Within r2SCAN on r2SCAN+rVV10 geometries, a surface Si atom (bonded to 3 O, and to Cl of the adsorbate; 0.6 Å below the adsorbate-free surface's top heavy atom) beside the adsorbed product of the step HfCl4 → HfCl3* + Cl* on bare α-quartz SiO2(0001), closed by siloxane bridges (coverage 0.70 per nm²) (remark: the product may have lower forms) is found to have a Bader charge of Si (ground state) of 3.14 e and a Bader charge of Si (with the core hole, counting its charge) of 3.19 e.

Fe diffusion by exchange with a vacancy in TiC (#225) (substitutional on the C site, paired with V_C) was studied in RPBE on r2SCAN geometries, where its magnetic moment of Fe (in the lowest state) equals 0.84 μB.

AlH(CH3)* on Br-precovered Al-terminated γ-TiAl(110) (7.3 Br per nm²) (supercell area of 1.37 nm²) was studied in optB88-vdW//rev-vdW-DF2 (remark: the same calculation in rev-vdW-DF2 missed its lab check on clean surfaces; the surface itself rearranges; the layer rearranges into a lower form than its reference; an adsorbed state may be short-lived; the layer has a lower arrangement that the search missed; may include a further rebuilding of the surface), where its formation energy (against Al(s) and CH4(g)) equals -0.32 eV and its change in adsorption energy from the clean surface (positive if weaker) equals 0.08 eV.

An O atom (bonded to 2 In and 2 Ga; 2.60 Å from the defect) at an O vacancy holding one H (charge -1; as H on metal; the missing O was bonded to 3 In and 1 Ga; nearest metals In at 1.9 Å, Ga at 2.1 Å, In at 2.1 Å, In at 2.6 Å and In at 3.3 Å) in indium gallium oxide (amorphous, 2 In per 1 Ga) was studied in LAK on r2SCAN geometries (remark: such values missed their lab check; a learned potential made the glass; the structure isn't a minimum in HSE06; it may ionize in a larger cell; metals trap two of the electrons, and in HSE06 such forms are almost never as stable as charge +1), where its quadrupole coupling C_Q of ¹⁷O equals -3.38 MHz.

Within HISS, interstitial oxygen near the interface between amorphous ZrO2 and the underlying amorphous Al2O3 (2.6 Å from interface 2 in a-Al2O3, coordinated by 2 Al and 1 O in the +2 charge state and by 3 Al in the -2 charge state) (remark: one site in one model; the defect moves or rebonds away from this site; not converged with the cell's size; its depth differs with its charge; the same calculation in HSE06 missed its lab check) is found to have an effective correlation energy U (charge -1) of -0.49 eV.

Within HSE06 on r2SCAN geometries, a Zn atom (bonded to 4 O; 2.86 Å from the defect) at an O vacancy (charge 0; the missing O was bonded to 2 In and 2 Zn; nearest metals In at 1.6 Å, In at 1.9 Å, Zn at 2.3 Å, Zn at 2.7 Å and Zn at 2.9 Å) in amorphous In-Ga-Zn-O (In:Ga:Zn = 5:1:6) (remark: such values missed their lab check; a learned potential made the glass; the sign means little, as η is near 1) is found to have a quadrupole coupling C_Q of ⁶⁷Zn of -13.4 MHz.

Within LAK on r2SCAN geometries, an O atom (neighbours Ga at 1.84 Å (which has 4 O), Zn at 2.00 Å (4 O), Zn at 2.05 Å (4 O), In at 2.37 Å (4 O); 2.57 Å from the defect) at an O vacancy with one H 3.0 Å away (charge -1; as H on metal; the missing O was bonded to 1 In and 2 Zn; the metals nearest to the vacant site are In at 1.5 Å, Zn at 1.7 Å, Zn at 2.6 Å, Ga at 3.1 Å and Zn at 3.1 Å) in amorphous In-Ga-Zn-O (In:Ga:Zn = 1:1:4) (remark: such values missed their lab check; a learned potential made the glass; metals trap two of the electrons, and in HSE06 such forms are almost never as stable as charge +1) is found to have a quadrupole coupling C_Q of ¹⁷O of -2.85 MHz and a field-gradient asymmetry η of 0.60.

a Pca2_1 Hf0.5Zr0.5O2(111) ferroelectric capacitor with Pt(111) electrodes under short-circuit boundary conditions (6 cation planes thick, ordered alloy, fcc Pt strained to fit the film, abrupt single-domain model, polarization counted from cubic fluorite, with Al in place of all the outermost cations and 1/2 O removed for each outermost cation at its top interface, polarized away from the top interface) was studied in RPBE on r2SCAN+rVV10 geometries (remark: the same calculation in HSE06 missed its lab check; an electrode reconstructed), where its electron barrier (interface that the polarization points away from) equals 2.16 eV, its electron barrier (interface that the polarization points toward) equals 2.09 eV, its hole barrier (interface that the polarization points away from) equals 1.92 eV and its hole barrier (interface that the polarization points toward) equals 1.99 eV.

Within RPBE+D4, Ru at the coincidence interface of Rh(111) with two sheets of graphene (one solute atom per 0.81 nm², matched at 13:16 surface cells, rotated by 13.9°, graphene strained by -1.6% and -1.6%) (remark: not checked against measurements; an idealized interface, with no sites tried inside the graphene; its dispersion energy is unsure; its electronic state is unsure) is found to have a segregation energy from a substitutional site in bulk Rh (negative if bound) (most stable site) of -0.13 eV.

Interstitial Ar in α-MoO3 (Pnma) was studied in DFT-HSE06, where its distance from the Ar atom to its nearest neighbour, O (charge +2) equals 2.39 Å, its distance from the Ar atom to its nearest neighbour, O (charge 0) equals 2.56 Å and its distance from the Ar atom to its nearest neighbour, O (charge -1) equals 2.60 Å.

The band of the N-C stretch of CH2 bonded to C and N (mixed with the N-C stretch of CH3 bonded to N; the higher in wavenumber of 2 such; 3 modes per cell) at the reacting site after the step N-H* + Hf(NEtMe)4 → N-Hf(NEtMe)3* + HNEtMe on β-Si3N4(0001) with 6.0 NH2 and 6.0 NH per nm² (1.5 nm² cell) was studied in rev-vdW-DF2 (remark: the product may have lower forms), where its mean length of the stretching bonds equals 1.458 Å.

the Ru-doped Σ7 (321)[-111] symmetric tilt grain boundary of fcc Rh (dopant on Rh site, 3.7 dopant atoms/nm²) was studied in PBEsol + Landauer transport (remark: the same calculation in r2SCAN missed its lab check on pure metals' clean boundaries; may not be converged), where its specific resistance added to the clean boundary's equals 0.034 fΩ m², its specific resistance equals 0.541 fΩ m², its mean electron reflection probability equals 55.4 % and its Landauer conductance per area equals 1.024 ×10¹⁵ S/m².

A Cl atom (in Cl3Si; bonded to Si; Cl-Si 2.09 Å; one of 2 alike) of the adsorbed product of the step N-H* + SiCl4 → N-SiCl3* + HCl on NH2/H-terminated AlN(10-10) (one NH2 on each top-layer Al, one H on each top-layer N) (adsorption density 1.08 nm⁻²) was studied in PBEsol ΔSCF on r2SCAN+rVV10 geometries (remark: not checked against measurements; the product may have lower forms), where its core-level Cl 2p3/2 binding-energy shift (relative to Cl bonded to Si in gaseous SiCl4) equals -3.61 eV.

Within TASK on r2SCAN+rVV10 geometries, Se-site-doped 2H-WSe2 (P63/mmc) with an atomic ratio Cl/(Se + Cl) of 2.08% (6.7×10²⁰ cm⁻³) (layered bulk, periodic dopants (q = 0), undoped r2SCAN+rVV10 cell, w/o SOC) (remark: the same calculation in HSE06 missed its lab check) is found to have an optical effective mass along c (undoped host with as many electrons in rigid bands) of 0.722 m_e and an optical effective mass perpendicular to c (undoped host with as many electrons in rigid bands) of 0.514 m_e.

Within DFT (LDA), wurtzite Zn0.67Mg0.33O with Ca on 16.7% of the cation sites (stress-free, one quasi-random Zn24Mg16Ca8O48 cell) (remark: not checked against measurements) is found to have a static permittivity perpendicular to c (at fixed strain) of 7.42 and a static permittivity along c (at fixed strain) of 9.06.

Within optB88-vdW//rev-vdW-DF2, Al(CH3CH(CH2)CH3)2(Me-amd) adsorbed on Al/Cu-terminated η2-CuAl(001) (axes b < c < a) (Me-amd: N,N'-dimethylacetamidinate) (remark: the same calculation in rev-vdW-DF2 missed its lab check; some starts fell apart, so it may be short-lived) is found to have an adsorption energy (negative if bound) of -2.27 eV and a formation energy (against Al(s), CH4(g), NH3(g) and H2(g)) of 5.83 eV.